compound; symmetry; method; remark; alloy formation enthalpy from the P3m1 parent compounds W₂STe₃ and W₂SSe₃ [meV atom⁻¹]
W₄S₂TeSe₅; Cm; HSE; doubtful: it includes the strain energy of another functional's geometry; 6.706